DFT results

formula, case, method, remark, result
baddeleyite (zirconium dioxide), Al_Zr–Ga_Zr center, r2SCAN, -, complex binding energy for Al_Zr^× + Ga_Zr^× → (Al_Zr–Ga_Zr)^× (energy released on pairing) 1.37 eV; complex binding energy for Al_Zr′ + Ga_Zr′ → (Al_Zr–Ga_Zr)′′ (energy released on pairing) 0.07 eV
monoclinic hafnia, Sr_Hf–Y_Hf center, HSE06, the host may rearrange around Sr_Hf–Y_Hf(-1); the host may rearrange around Sr_Hf(0), complex binding energy for Sr_Hf^× + Y_Hf′ → (Sr_Hf–Y_Hf)′ (energy released on pairing) 0.45 eV